First-principles data

r2SCAN+rVV10 run on free-standing (100) slab of polar orthorhombic (Pca21) ZrO2 with 6 cation layers, polar axis c, 1×2 cell, bare, doped with 1 Ta for Zr and 1 N for O per 51 Å² cell, dopants in the outermost cation layer (remark: not checked against measurements) finished: mean effective co-ordination number of tantalum = 5.0, average length of the bonds formed by tantalum = 1.976 angstrom, mean net atomic charge of Ta from Bader analysis = 2.80 e, average number of cation neighbors of N = 4, average length of the bonds formed by nitrogen = 2.180 angstrom, mean net atomic charge of N from Bader analysis = -1.64 e